Crystal; Symmetry; Case; Functional; net spin moment [Bohr magnetons per atom]
ZrVS₂Se₂; #187; on the lattice of MoVS2Se2; r2SCAN+D3(BJ); 0.2